Relaxed structures from a DFT study of the aqueous cleavage of the Si-O bond of Si(NH2)(OH)2-OSiH3 (a cluster model of silicon oxynitride) by H2F3⁻; 3 further explicit waters

They can include metastable forms and fragments. Learned potentials proposed many of the starting structures.

The reactants' complex (3 F, 15 H, 1 N, 6 O and 2 Si atoms, charge -1, singlet), relaxed in B3LYP-D4 in a continuum of water:
27
pbc="F F F"
N 0.274 0.321 -1.193
Si -0.883 1.193 -0.072
O -0.073 1.537 1.267
O -2.188 0.258 0.071
O -1.302 2.544 -0.843
Si -1.233 4.178 -1.057
F 1.368 -0.076 2.431
F 1.684 -3.025 -0.423
F -0.153 -2.422 -1.652
O 0.446 -2.515 2.066
O -1.805 -2.288 0.511
O 2.639 -0.463 0.138
H 1.215 0.163 -0.747
H 0.436 0.841 -2.065
H 0.509 0.853 1.78
H -2.083 -0.721 0.3
H -0.606 4.813 0.126
H -0.432 4.464 -2.269
H -2.614 4.681 -1.232
H 0.964 -2.798 1.287
H 0.801 -2.751 -1.04
H -0.045 -0.634 -1.467
H 0.777 -1.596 2.253
H -1.076 -2.362 1.179
H -1.339 -2.463 -0.336
H 2.454 -1.405 -0.056
H 2.265 -0.324 1.045

The products' complex (3 F, 15 H, 1 N, 6 O and 2 Si atoms, charge -1, singlet), relaxed in B3LYP-D4 in a continuum of water:
27
pbc="F F F"
N 0.074 1.561 1.132
Si -1.098 0.284 2.034
O 0.106 -0.82 2.204
O -2.092 0.418 0.696
O 0.335 -1.175 -1.96
Si 0.044 -2.601 -1.184
F -2.202 -0.716 2.837
F -1.26 1.429 3.205
F 1.788 0.612 -0.946
O 0.468 2.553 -2.27
O -1.715 0.749 -2.051
O 2.628 -0.541 1.219
H -0.451 2.376 0.803
H 0.586 1.184 0.313
H 1.017 -0.669 1.848
H -2.899 -0.115 0.755
H -0.225 -3.626 -2.221
H 1.216 -3.013 -0.371
H -1.144 -2.505 -0.299
H 0.79 1.922 1.77
H 0.942 -0.48 -1.539
H -0.388 2.072 -2.259
H 1.063 1.917 -1.81
H -1.069 0.02 -2.176
H -1.878 0.722 -1.082
H 2.944 -1.434 1.012
H 2.419 -0.126 0.338

An intermediate (3 F, 15 H, 1 N, 6 O and 2 Si atoms, charge -1, singlet), relaxed in B3LYP-D4 in a continuum of water:
27
pbc="F F F"
N -1.755 2.204 -0.67
Si -0.52 0.983 0.256
O 0.32 0.907 -1.179
O -1.836 0.013 0.519
O -0.209 2.237 1.309
Si 0.756 2.409 2.631
F 0.568 -0.066 1.067
F 2.067 -2.998 -0.96
F -0.212 -3.217 -1.126
O 2.707 -0.406 -1.337
O -1.468 -2.631 1.143
O -0.895 -1.141 -2.776
H -1.281 3.047 -1.007
H -2.514 2.515 -0.057
H 1.185 0.423 -1.159
H -1.652 -0.901 0.844
H 2.187 2.21 2.291
H 0.572 3.795 3.125
H 0.375 1.463 3.71
H 3.306 -0.147 -0.62
H 0.995 -3.112 -1.035
H -2.194 1.763 -1.484
H 2.521 -1.36 -1.179
H -0.98 -2.897 0.325
H -0.853 -2.809 1.87
H -0.682 -1.906 -2.2
H -0.507 -0.377 -2.302

An intermediate (3 F, 15 H, 1 N, 6 O and 2 Si atoms, charge -1, singlet), relaxed in B3LYP-D4 in a continuum of water:
27
pbc="F F F"
N 0.373 -0.328 -1.85
Si 0.011 0.757 -0.271
O 1.79 0.853 0.058
O -1.68 0.643 -0.722
O -0.036 -0.704 0.725
Si -0.417 -0.831 2.312
F 0.25 2.128 -1.26
F -0.347 1.75 1.075
F 3.468 1.583 -1.51
O 2.363 2.834 1.926
O -0.692 -3.031 -0.651
O -2.903 -1.589 -1.566
H 1.353 -0.272 -2.139
H -0.188 -0.008 -2.644
H 2.108 0.061 0.515
H -2.251 1.132 -0.114
H -1.781 -0.328 2.618
H -0.377 -2.276 2.659
H 0.553 -0.125 3.189
H 0.157 -1.323 -1.716
H 2.743 1.275 -0.857
H 2.135 2.138 1.267
H -3.71 -1.7 -1.041
H -1.542 -2.681 -1.002
H -0.396 -2.304 -0.06
H 1.502 3.093 2.287
H -2.487 -0.747 -1.228

An intermediate (3 F, 15 H, 1 N, 6 O and 2 Si atoms, charge -1, singlet), relaxed in B3LYP-D4 in a continuum of water:
27
pbc="F F F"
N -1.721 0.222 1.341
Si -0.668 1.327 0.12
O 0.309 2.253 -0.966
O -1.036 0.151 -1.086
O 0.814 0.296 0.699
Si 1.826 0.706 1.968
F -2.083 2.24 -0.124
F -0.273 2.319 1.466
F 1.728 -1.34 -0.728
O -2.271 -2.232 -0.963
O 0.17 -3.537 -0.478
O 2.101 0.769 -2.464
H -2.671 0.084 0.987
H -1.808 0.653 2.265
H 0.715 3.028 -0.554
H -1.848 -1.336 -1.046
H 1.093 0.687 3.252
H 2.867 -0.35 1.991
H 2.48 2.016 1.755
H -1.316 -0.708 1.48
H 1.219 -0.506 -0.002
H -2.639 -2.42 -1.839
H -0.599 0.304 -1.935
H 0.771 -2.765 -0.578
H -0.72 -3.162 -0.655
H 2.061 -0.065 -1.951
H 1.5 1.366 -1.957
